Relaxed structures from a DFT study of N on O's site near the interface of SiO2 on the polar faces of Al0.25Ga0.75N

They can include metastable forms and reference structures, such as a clean host or a free molecule. Learned potentials proposed many of the starting structures, and made any amorphous part.

A periodic cell (Al40Ga118H12N151O145Si66, charge -1), relaxed in HSE06:
532
Lattice="11.0371 11.4701 0 -11.9201 11.4701 0 0.8757 -0.6175 24.9292" pbc="T T T"
N -2.992 7.173 0.509
N 2.324 8.81 0.515
N -3.393 18.61 0.526
N 1.85 20.305 0.46
N 5.448 7.944 0.602
N -6.862 11.062 0.6
N -2.079 4.159 0.694
N 3.305 5.708 0.734
N 0.17 6.454 0.709
N -6.062 7.932 0.703
N -2.506 15.598 0.695
N 2.856 17.181 0.733
N -0.275 17.91 0.721
N 1.03 3.388 0.849
N 7.728 10.338 0.838
N 6.753 13.352 0.848
N -5.667 16.343 0.758
N 5.794 16.352 0.762
N -1.201 21.037 0.82
N -1.134 1.124 0.904
N -0.73 9.548 0.88
N -3.696 10.324 0.869
N 4.526 11.015 0.858
N -10.061 11.88 0.864
N 1.464 11.907 0.904
N -4.691 13.363 0.883
N 0.594 14.86 0.871
N -1.523 12.585 0.953
N 3.672 14.134 0.963
N -7.79 14.153 0.959
Ga -1.184 7.704 1.249
Ga -7.393 9.299 1.225
Ga -1.626 19.175 1.245
Ga -0.324 4.704 1.331
Ga -3.457 5.402 1.262
Ga 1.93 7.033 1.285
Ga -4.26 8.511 1.315
Ga 7.211 8.514 1.285
Ga 4.099 9.269 1.267
Al 1.065 10.068 1.256
Ga 6.253 11.527 1.315
Ga -8.194 12.312 1.309
Ga -0.763 16.16 1.349
Ga -3.878 16.849 1.265
Ga 1.482 18.495 1.277
Al 0.584 21.532 1.267
Al 0.564 1.65 1.441
Ga 2.787 3.968 1.427
Al 5.038 6.183 1.352
Al 9.43 10.852 1.405
Ga -5.132 11.549 1.365
Ga 3.298 12.29 1.42
Ga -2.894 13.838 1.41
Ga 8.535 13.852 1.385
Ga 2.352 15.43 1.433
Al 4.578 17.637 1.385
Al -1.986 10.844 1.456
Al 0.17 13.117 1.482
Ga -6.013 14.628 1.509
Ga 5.446 14.619 1.499
N -3.449 5.448 3.25
N -1.208 7.712 3.227
N 7.155 8.474 3.248
N -7.379 9.226 3.227
N 1.102 9.981 3.21
N -1.645 19.188 3.22
N 0.647 21.449 3.19
N 0.61 1.641 3.308
N -0.314 4.688 3.281
N 5.013 6.213 3.266
N 1.965 6.999 3.273
N -4.324 8.482 3.266
N 4.106 9.175 3.291
N -2.039 10.789 3.329
N 9.432 10.788 3.288
N -5.154 11.554 3.314
N 6.334 11.563 3.318
N -8.206 12.32 3.285
N 0.18 13.114 3.347
N 8.519 13.875 3.334
N -0.752 16.159 3.297
N -3.882 16.907 3.252
N 4.561 17.689 3.286
N 1.528 18.482 3.264
N 2.804 3.992 3.363
N 3.261 12.343 3.385
N -2.948 13.867 3.357
N -6.015 14.666 3.421
N 5.457 14.674 3.417
N 2.365 15.471 3.371
Ga -1.152 20.974 3.85
Ga 1.022 3.433 3.934
Ga -2.092 4.203 3.913
Al 3.265 5.747 3.903
Ga 0.162 6.474 3.878
Ga -2.97 7.218 3.897
Al -6.06 7.987 3.867
Al 5.428 7.972 3.885
Al 2.379 8.747 3.896
Ga -0.69 9.496 3.86
Ga -3.823 10.27 3.92
Ga 7.643 10.275 3.898
Ga -6.915 11.019 3.917
Ga 4.572 11.004 3.894
Ga -9.986 11.796 3.861
Ga 1.496 11.788 3.905
Ga -1.598 12.589 3.935
Ga 9.864 12.588 3.906
Ga -7.805 14.12 3.943
Ga -2.528 15.671 3.929
Al -5.602 16.44 3.915
Al 5.873 16.44 3.92
Al 2.818 17.219 3.912
Ga -0.279 17.95 3.877
Ga -3.413 18.689 3.884
Al 1.933 20.23 3.878
Ga -4.712 13.338 3.97
Ga 6.757 13.333 3.963
Ga 3.675 14.132 3.976
Ga 0.59 14.906 3.953
N 3.234 5.75 5.812
N -6.069 8.026 5.78
N 5.422 8.011 5.796
N 2.393 8.73 5.829
N -0.71 9.507 5.814
N -9.99 11.808 5.812
N 9.869 12.579 5.848
N -5.598 16.437 5.815
N 5.88 16.443 5.819
N 2.788 17.227 5.817
N -3.399 18.711 5.843
N 1.956 20.21 5.808
N -1.153 20.982 5.802
N 0.99 3.44 5.869
N -2.042 4.211 5.865
N 0.181 6.445 5.856
N -2.962 7.244 5.851
N -3.862 10.306 5.879
N 7.62 10.301 5.868
N -6.887 11.007 5.885
N 4.594 11 5.89
N 1.483 11.803 5.852
N -1.608 12.58 5.872
N -4.733 13.306 5.907
N 6.745 13.312 5.907
N -7.811 14.115 5.885
N 3.67 14.127 5.915
N 0.552 14.914 5.886
N -2.481 15.68 5.877
N -0.258 17.921 5.854
Ga 2.776 3.955 6.446
Al -0.301 4.691 6.445
Al 1.925 6.975 6.421
Al 4.141 9.248 6.439
Al -7.342 9.253 6.443
Ga -2.051 10.776 6.444
Ga 9.421 10.779 6.433
Ga 8.534 13.865 6.445
Al 1.483 18.452 6.418
Ga -1.623 19.213 6.447
Ga 0.605 21.501 6.439
Ga 0.606 1.62 6.453
Ga -3.402 5.46 6.51
Ga 5.011 6.24 6.503
Ga -1.18 7.739 6.454
Ga -4.309 8.505 6.494
Ga 7.176 8.504 6.494
Ga 1.048 10.022 6.458
Al -5.16 11.555 6.48
Al 6.317 11.552 6.467
Ga -8.23 12.309 6.469
Ga 3.257 12.304 6.469
Ga 0.168 13.092 6.473
Ga -2.943 13.865 6.456
Ga -6.028 14.654 6.482
Ga 5.455 14.658 6.492
Ga 2.335 15.432 6.463
Al -0.74 16.165 6.452
Ga -3.844 16.931 6.51
Ga 4.567 17.717 6.498
N -0.3 4.662 8.332
N 1.929 6.953 8.329
N -0.741 16.136 8.337
N 1.486 18.431 8.325
N 0.642 1.576 8.4
N 2.807 3.914 8.385
N -1.208 7.767 8.403
N -7.304 9.229 8.36
N 4.176 9.224 8.362
N 1.058 10.083 8.424
N -2.045 10.764 8.383
N 9.432 10.767 8.373
N -5.165 11.577 8.378
N 6.317 11.575 8.372
N -8.254 12.352 8.429
N 3.227 12.351 8.438
N 0.199 13.05 8.417
N -2.949 13.854 8.377
N 8.533 13.855 8.367
N -6.059 14.696 8.44
N 5.423 14.699 8.448
N 2.365 15.392 8.399
N -1.65 19.239 8.397
N 0.617 21.56 8.408
N -3.446 5.442 8.465
N 5.059 6.24 8.5
N -4.35 8.481 8.46
N 7.132 8.479 8.462
N -3.889 16.912 8.466
N 4.617 17.716 8.496
Ga 0.113 6.458 8.927
Ga 2.381 8.756 8.908
Al -7.806 14.145 8.933
Al 3.673 14.146 8.934
Ga -0.329 17.933 8.926
Ga 1.936 20.231 8.903
Ga 1.028 3.387 9.023
Ga -2.067 4.163 9.01
Ga 3.276 5.677 9.027
Ga -3.825 10.281 8.995
Ga 7.653 10.282 8.992
Ga -6.92 11.037 9.013
Ga 4.562 11.033 9.006
Al -9.976 11.836 9.02
Al 1.503 11.832 9.023
Ga -1.618 12.57 8.965
Ga 9.861 12.57 8.956
Ga -4.717 13.379 9.019
Ga 6.764 13.376 9.012
Ga 0.588 14.861 9.032
Ga -2.509 15.635 9.013
Ga 2.835 17.154 9.029
Ga -2.97 7.237 9.098
Al -6.059 8.006 9.147
Al 5.421 8.005 9.145
Ga -0.709 9.532 9.068
Al -5.601 16.418 9.135
Al 5.878 16.421 9.135
Ga -3.412 18.708 9.1
Ga -1.154 21.006 9.056
N 2.356 8.684 10.849
N -7.835 14.188 10.774
N 3.643 14.19 10.778
N -0.29 17.959 10.849
N 1.912 20.16 10.842
N -2.048 4.105 10.924
N 0.151 6.485 10.85
N -3.79 10.293 10.913
N 7.688 10.293 10.912
N -1.627 12.586 10.869
N 9.853 12.585 10.86
N -2.487 15.576 10.925
N 0.99 3.304 10.97
N 3.203 5.717 11.014
N -2.95 7.244 11.039
N -6.951 11.019 11.008
N 4.528 11.017 11.006
N -9.943 11.85 10.974
N 1.532 11.846 10.974
N -4.668 13.385 10.968
N 6.815 13.383 10.959
N 0.55 14.778 10.978
N 2.761 17.194 11.016
N -3.391 18.712 11.043
N -6.138 8.08 11.14
N 5.341 8.079 11.139
N -0.661 9.575 11.069
N -5.604 16.399 11.098
N 5.874 16.404 11.097
N -1.106 21.048 11.057
Al 1.872 6.947 11.157
Al 1.43 18.422 11.158
Ga 3.334 12.449 11.418
Ga -8.139 12.454 11.444
Al 0.539 1.537 11.537
Ga -0.282 4.67 11.51
Ga -10.32 10.044 11.527
Ga 1.165 10.041 11.546
Ga -2.05 10.832 11.53
Ga 9.425 10.834 11.525
Ga -5.13 11.585 11.513
Ga 6.348 11.587 11.515
Al 0.101 13.009 11.537
Al -2.9 13.839 11.545
Al 8.579 13.837 11.538
Ga -0.722 16.144 11.512
Ga 2.744 3.885 11.646
Ga -6.101 14.551 11.585
Ga 5.384 14.554 11.578
Ga -3.316 5.409 11.661
Ga -1.152 7.734 11.726
Ga -4.263 8.545 11.68
Ga 7.215 8.546 11.683
Al -7.542 9.33 11.657
Al 3.937 9.33 11.658
Ga 2.306 15.359 11.651
Ga -3.757 16.877 11.665
Ga -1.593 19.207 11.724
Ga 4.975 6.218 11.792
Ga 4.532 17.688 11.798
O 0.234 0.936 13.149
O -8.756 9.7 13.111
O 2.697 9.72 13.114
O -6.821 13.514 13.056
O 4.701 13.538 13.053
H 2.799 3.766 13.169
O -0.077 5.152 13.242
H -0.94 7.846 13.245
O -0.197 12.42 13.154
O -2.591 13.616 13.235
O 8.885 13.61 13.229
H 2.36 15.257 13.176
O -0.517 16.632 13.242
H -1.376 19.329 13.242
O -4.973 11.415 13.283
O 6.498 11.408 13.283
O -2.759 5.29 13.374
O -3.947 8.935 13.444
O -3.199 16.736 13.376
O 7.523 8.931 13.45
O 5.003 6.074 13.621
O 4.549 17.54 13.628
O -2.386 11.055 13.72
O 9.079 11.05 13.73
Si -1.606 12.564 13.939
Si 9.863 12.556 13.939
Si -3.969 10.427 14.03
Si 7.494 10.421 14.041
Si -1.371 5.255 14.181
Si -1.809 16.721 14.184
O 3.345 7.742 14.681
Si -8.434 9.293 14.698
Si 3.034 9.313 14.703
Si -6.682 13.787 14.661
Si 4.822 13.805 14.654
O 2.89 19.19 14.711
O -5.505 14.923 14.793
O 5.987 14.95 14.813
O -7.072 10.102 14.925
O 4.386 10.139 14.921
Si 4.18 6.38 14.97
Si 3.744 17.838 14.99
O -1.289 4.011 15.205
O 3.02 5.263 15.215
O -1.34 6.558 15.179
O -8.142 14.232 15.201
O 3.342 14.217 15.168
O -1.707 15.485 15.215
O -1.796 18.031 15.172
O 2.596 16.716 15.269
O -0.817 1.475 15.465
O -1.252 12.943 15.468
O -4.533 10.502 15.555
O 6.919 10.492 15.565
O -6.267 12.526 15.57
O 5.248 12.552 15.563
O 1.192 3.25 15.66
O 0.764 14.712 15.703
Si 2.71 3.797 15.828
O -9.563 9.574 15.824
Si 2.294 15.235 15.849
O -3.667 5.603 15.929
O 1.922 9.563 15.851
Si -6.073 10.956 15.86
Si 5.386 10.98 15.871
O -4.126 17.07 15.908
Si -0.372 2.965 15.987
Si -0.806 14.429 16.002
Si -4.756 15.56 16.085
Si 6.738 15.564 16.111
O -6.362 6.565 16.344
O 5.091 6.564 16.337
Si -2.471 6.68 16.309
Si -2.932 18.147 16.297
O -2.78 8.275 16.541
O 8.677 8.271 16.532
O -0.961 21.119 16.645
O -0.495 9.646 16.702
O -3.734 14.491 16.732
O 7.755 14.491 16.762
Si 1.039 9.441 17.223
O -5.939 15.743 17.181
O 5.558 15.747 17.209
Si 0.562 20.874 17.168
O 2.935 3.901 17.401
Si -1.952 9.397 17.384
Si 9.517 9.398 17.357
O -6.545 10.599 17.355
O 4.863 10.669 17.357
O 2.578 15.276 17.418
O -0.793 3.073 17.558
O -2.826 10.744 17.643
O 8.68 10.762 17.617
O -1.255 14.524 17.567
Si -5.83 5.778 17.694
Si 5.639 5.773 17.678
O -2.407 17.657 17.748
O -1.949 6.197 17.762
O 0.673 19.42 17.919
O 1.204 8.028 18.045
Si -2.337 2.979 18.087
Si -2.808 14.441 18.069
O -10.029 10.55 18.243
O 1.472 10.64 18.24
O -4.499 6.294 18.52
O 6.971 6.293 18.494
O 4.446 5.659 18.747
O 3.99 17.141 18.738
Si 3.166 4.665 18.782
Si 2.735 16.11 18.771
Si -2.984 5.794 18.943
O -1.571 8.928 18.888
Si -6.512 11.029 18.912
Si 4.962 11.094 18.922
Si 8.087 11.528 18.94
O -3.013 13.067 18.865
O 8.536 13.069 18.886
Si -3.444 17.254 18.927
O -2.006 20.392 18.856
Si -3.411 11.518 18.966
O 1.427 17.036 18.981
O -2.82 4.181 19.078
O 1.91 5.627 19.097
O 6.513 11.453 19.077
O -7.398 12.377 19.114
O -3.293 15.641 19.057
O -4.983 11.403 19.184
O 4.101 12.446 19.185
Si 0.972 18.554 19.285
Si 1.486 7.156 19.417
O 3.433 3.441 19.79
O -7.006 9.748 19.795
O 4.488 9.79 19.775
Si -10.218 11.111 19.766
Si 1.285 11.164 19.778
O 2.999 14.959 19.855
O 2.126 1.19 19.952
O 1.685 12.717 19.984
O 2.192 19.307 20.022
Si -8.31 13.336 20.07
O 2.683 7.876 20.223
Si 9.975 9.84 20.2
Si -1.485 9.874 20.21
O -0.247 10.897 20.192
O 11.211 10.873 20.196
Si 3.172 13.381 20.15
O -2.507 6.513 20.301
O 0.158 6.961 20.349
O -2.778 10.819 20.281
O 8.671 10.775 20.256
O -2.97 17.955 20.293
O -0.311 18.373 20.279
Si -8.185 9.129 20.727
Si 3.37 9.224 20.838
O -9.309 10.287 20.812
O 2.188 10.342 20.818
Si -1.254 7.17 21.094
Si -1.7 18.59 21.073
O -1.857 20.181 21.332
O -1.424 8.76 21.357
O -7.569 13.369 21.498
O 3.86 13.419 21.605
O 5.507 11.398 21.737
O -6.148 11.214 22.115
O -7.83 8.677 22.25
N 3.927 9.026 22.435
O -1.361 6.502 22.594
Si -6.696 12.628 22.612
Si 4.884 12.612 22.56
O -1.776 17.91 22.574
O 6.473 8.248 22.657
Ga 5.716 9.883 22.695
O 5.379 4.184 23.246
O 1.771 7.305 23.199
O -5.34 8.645 23.181
O 4.945 15.716 23.231
O 0.018 4.348 23.317
O -0.423 15.735 23.31
O 1.142 18.762 23.251
O -1.277 1.995 23.353
O -2.682 4.188 23.419
O 2.781 4.657 23.374
O -4.088 6.272 23.406
O -1.606 13.335 23.394
O -5.508 13.391 23.407
O 6.019 13.436 23.376
O -3.11 15.434 23.359
O 2.333 16.164 23.36
O 1.482 0.812 23.493
O 4.719 6.586 23.548
Ga -5.446 10.383 23.542
O 9.988 10.505 23.499
O 1.213 12.326 23.525
O -4.416 17.562 23.478
O -2.757 8.328 23.606
Si 2.84 8.431 23.61
O 7.264 10.547 23.606
O -3.701 10.903 23.589
O 4.22 18.105 23.571
Si 2.276 19.835 23.562
Ga 1.261 5.615 23.68
Si -2.527 6.738 23.697
Si 6.241 7.13 23.728
O 8.805 8.276 23.651
O -9.483 9.837 23.69
O -1.122 10.329 23.665
O 3.829 11.905 23.664
O -7.843 12.132 23.725
Ga -4.874 15.173 23.737
Ga 6.591 15.2 23.736
Ga 0.769 17.026 23.697
Si -2.901 18.172 23.717
Si -1.253 3.523 23.807
Si -1.671 14.875 23.805
Ga -0.28 0.606 23.856
Si 4.227 5.063 23.863
Si -5.334 7.245 23.856
O 1.933 9.809 23.856
Ga -0.533 12.017 23.903
Si 3.777 16.555 23.861
Si 8.621 9.833 23.982
Si -2.6 9.854 24.029
Si -9.239 11.398 24.034
Si 2.364 11.366 24.066
H -0.368 20.474 24.727
H 1.94 2.773 24.754
H 0.101 9.04 24.791
H -3.854 12.711 24.79
H 7.528 12.722 24.757
H 1.5 14.209 24.777
H 4.644 13.501 24.878
H -6.804 13.578 24.877
